Simulation summary

Within r²SCAN, amorphous Y66Zr34 oxide (remark: a learned potential made the glass) is found to have a static relative permittivity of 20.7.
amorphous Si28.8Zn6.8O64.4 was studied in r²SCAN (remark: a learned potential made the glass), where its static relative permittivity equals 4.72.